Computed values

BEEF-vdW run on Fe4CoSi2 in R-3m, on the lattice of Fe4CoGe2 finished: density of states N(E) averaged over approximately EF ± 0.2 eV = 0.472 states/eV per atom, spin polarization near EF = 12.28 %, largest local magnetic moment (spin contribution) = 2.395 μ_B